First-principles data

Co₃NiSc₂ (R3̄m)
functional: DFT (r2SCAN)
formation enthalpy: -0.3 eV per atom

Fe₇O₁₀ (C2/m)
functional: DFT (r2SCAN)
formation enthalpy: -1.6 eV per atom

La₂MnO₆V (P2₁/c)
functional: r2SCAN+U
formation enthalpy: -3.1 eV per atom

U₃Si (triuranium silicide) (Fm3̄m)
functional: DFT (PBE)
formation enthalpy: 0.0 eV per atom
observed: U3Si (I4/mcm): formation enthalpy -22 kcal/mol (298 K)

AsSeS (Fdd2)
functional: DFT (r2SCAN)
formation enthalpy: -0.1 eV per atom

LaO₆Sc₃ (P6₃/m)
functional: DFT (r2SCAN)
formation enthalpy: -3.8 eV per atom

Cu₂FeO₄V (P2₁/m)
functional: DFT (r2SCAN)
formation enthalpy: -1.5 eV per atom

Cu₁₀S₁₃Te₄ (Cm)
functional: DFT (r2SCAN)
formation enthalpy: -0.2 eV per atom

BiNa₂Rb (Fm3̄m)
functional: DFT (r2SCAN)
formation enthalpy: -0.5 eV per atom

InNi₄Y (F4̄3m)
functional: DFT (PBE)
formation enthalpy: -0.4 eV per atom

DyMgPd2 (Fm-3m)
functional: DFT (r2SCAN)
formation enthalpy: -0.8 eV per atom

AgCsTe₃Zr (Cmcm)
functional: r2SCAN+rVV10
formation enthalpy: -0.9 eV per atom

Cs4KBr5 (R-3m)
functional: r2SCAN+rVV10
formation enthalpy: -2.0 eV per atom

Cl₂CsRb (Pmma)
functional: r2SCAN+rVV10
formation enthalpy: -2.3 eV per atom

LiMg₂₄Zr₄ (I4̄3m)
functional: DFT (r2SCAN)
formation enthalpy: 0.1 eV per atom

CaSeO₃ (calcium selenite) (P2₁/c)
functional: DFT (PBE)
formation enthalpy: -1.8 eV per atom

CoMg₂Si₃Y₃ (Amm2)
functional: DFT (r2SCAN)
formation enthalpy: -0.6 eV per atom

double perovskite FeO₆OsSr₂
functional: DFT (r2SCAN)
formation enthalpy: -2.2 eV per atom

Co₂Hf₃RuSn₃ (P6̄2m)
functional: DFT (r2SCAN)
formation enthalpy: -0.4 eV per atom

Ag₂F₆NiPd (R3̄)
functional: DFT (r2SCAN)
formation enthalpy: -1.6 eV per atom

Cu₂FeHfS₄ (P4̄m2)
functional: DFT (r2SCAN)
formation enthalpy: -0.7 eV per atom

Hf₂HgO₆Sr (Imm2)
functional: r2SCAN+rVV10
formation enthalpy: -3.1 eV per atom

As4TeSe5 (P1)
functional: r2SCAN+rVV10
formation enthalpy: -0.1 eV per atom

MnTcBr6 (P312)
functional: r2SCAN+U
formation enthalpy: -0.9 eV per atom

Cl₄O₃SSe (P3̄)
functional: r2SCAN+D4
formation enthalpy: -0.7 eV per atom

ε-tantalum nitride (P6̄2m)
functional: DFT (PBE)
formation enthalpy: -1.2 eV per atom
observed: TaN (phase not stated): formation enthalpy -58.2 kcal/mol (298 K)

As₂CdK₄ (R3̄m)
functional: r2SCAN+rVV10
formation enthalpy: -0.5 eV per atom

LuNa₃Sb₂ (Pn3̄m)
functional: DFT (r2SCAN)
formation enthalpy: -0.7 eV per atom

Ag3F8 (P21/c)
functional: DFT (r2SCAN)
formation enthalpy: -1.2 eV per atom

Hf2Ni2Al (P4/mbm)
functional: DFT (r2SCAN)
formation enthalpy: -0.6 eV per atom

LaPtCu (P63/mmc)
functional: DFT (r2SCAN)
formation enthalpy: -0.8 eV per atom

Ba2La2Rh7 (P-3m1)
functional: DFT (r2SCAN)
formation enthalpy: -0.4 eV per atom